Calculated properties

When MgAg3Al2 in P4/mmm, #123 is calculated with r²SCAN, the unscreened plasma energy of free electrons is 6.82 eV, the least unscreened plasma energy over polarisations is 6.25 eV, the lowest plasmon is 11.83 eV, the plasmonic quality −ε1/ε2 at 633 nm is 0.63, the sunlight absorbed by an opaque piece is 26 % and the daylight through a 10 nm film is 16 %.

When TaMnFe in Imma, #74 is calculated with r²SCAN, the volume is 13.6 Å³ per atom.

When Bi3NF6 in Pbcm, #57 is calculated with r²SCAN, the hole mass (along b) is 0.36 m_e.

We ran r²SCAN on Nb12PtAl3 in Pmmm, #47 and found that its energy of formation is -0.30 eV per atom.

We ran r²SCAN on Zr3Nb2Ga3 in P6_3/mcm, #193 and found that its colour CIELAB (L*) is 79, its colour CIELAB (a*) is -1, its colour CIELAB (b*) is 6 and its colour CIELAB (C*) is 7.

When MgZnNiTi3O9 in P3, #143 is calculated with r²SCAN+U, the mean Bader charge (Mg) is 1.77 e, the mean Bader charge (Zn) is 1.40 e, the mean Bader charge (Ni) is 1.36 e, the mean Bader charge (Ti) is 2.35 e and the mean Bader charge (O) is -1.29 e.

We ran r²SCAN on BaY2MnS5 in I4/mcm, #140 and found that its energy above hull is 78 meV/atom, its cohesive energy is 5.25 eV/atom and its density is 4.33 g/cm³.

We ran r²SCAN on La2PdCu in Amm2, #38 and found that its electrons per atom (filled shells, Cu 3d) is 9.7 and its band centre from the Fermi level (filled shells, Cu 3d) is -3.18 eV.